First-principles data

Crystal & Symmetry & Method & Transverse speed of sound in a polycrystal [km/s] & Elastic Debye temperature [K] \\
\hline
InGa$_3$AlP$_5$ & R3m, #160 & GGA-PBEsol & 3.387 & 405.2 \\